DFT results

- beta-Si3N4 in P63/m, Zn on Si's site, charge -2: r2SCAN (remark: such values missed their lab check) initial-state contribution to the N 1s XPS binding-energy shift from the pristine crystal, averaged over 4 atoms 1.9 Å from the defect centre -2.36 eV, initial-state N 1s BE shift vs. pristine bulk (one atom, 3.1 Å from defect center) -0.96 eV, initial-state N 1s BE shift vs. pristine bulk (one atom, 3.3 Å from defect center) -0.97 eV, initial-state N 1s BE shift vs. pristine bulk (one atom, 3.4 Å from defect center) -0.91 eV